First-principles data

crystal; case; method; remark; share of the named motion in the band [%]
(101) surface of α-cristobalite SiO₂ with 4.9 Q³ silanols/nm²; band of the Hf-Cl stretch of Cl bonded to Hf (2 modes per cell) at the reacting site after the step O-HfCl3* + H2O2 → O-HfCl2(OOH)* + HCl (earlier: HfCl4 binds at O-H and loses Cl as HCl), 1.6 nm² supercell; r²SCAN+rVV10; "the product may have lower forms; less sure, as it couples to atoms that were held"; 62